First-principles data

At the LDA level, SnAuBa in P-6m2, no. 187 shows a density of states within about 0.2 eV of the Fermi level of 0.468 states/eV per atom and a mean Fermi velocity of 4.924 10⁵ m/s. At the BEEF-vdW level, CuNi2Ir3 in P4mm, no. 99 shows a density of states within about 0.2 eV of the Fermi level of 1.547 states/eV per atom. At the PBEsol level, RuHf4N4 in I4/m, no. 87 shows a density of states within about 0.2 eV of the Fermi level of 0.435 states/eV per atom. At the revTPSS level, TaTi2Si2C5 in P3m1 shows a density of states within about 0.2 eV of the Fermi level of 0.368 states/eV per atom.